Calculated properties

| formula | space group | theory | nearest-neighbour H–N distance [angstrom] | nearest-neighbour C–H distance [angstrom] | nearest-neighbour C–O distance [angstrom] | nearest-neighbour O–N distance [angstrom] | nearest-neighbour C–N distance [angstrom] | shortest C–C bond length [angstrom] |
|---|---|---|---|---|---|---|---|---|
| C<sub>12</sub>H<sub>13</sub>N<sub>3</sub>O<sub>4</sub>S | No. 2 | r²SCAN+rVV10 | 1.02 | 1.08 | 1.22 | 1.23 | 1.33 | 1.38 |